Computed values

Task: estimate the r2SCAN ΔSCF on r2SCAN+rVV10 geometries result for a surface Cu atom (bonded to 9 Cu, and to Si of the adsorbate; level with the adsorbate-free surface's top heavy atom; Cu-Cu 2.49 to 2.58 Å, Cu-adsorbate Si 2.83 Å) beside reacted SiHCl3 (split into Cl2HSi (on Cu) and Cl (on Cu)) on clean Cu(111) surface (surface coverage 1.14 nm⁻²) (remark: its lab check passed, but had no case like this; other products may be lower).
Answer: Cu 2p3/2 binding energy (referenced to the Fermi level, calibrated to one measured line) 932.61 eV, Cu 2p3/2 binding energy shift relative to the substrate peak -0.19 eV, initial-state component of the Cu 2p3/2 binding energy shift with respect to the substrate line -0.33 eV and final-state term of ΔE$_B$(Cu 2p3/2) relative to the substrate peak 0.14 eV